First-principles data

formula; symmetry; system; method; density of electronic states g(E) within roughly 0.2 eV on either side of the Fermi level [states/eV per atom]
CaZn3Al; I4mm; (100) surface, 8.3 Å film; SOGGA; 0.495
GaGe₂Bi(110) surface; I4̄2d; 8.5 Å film; r2SCAN+SOC; 0.170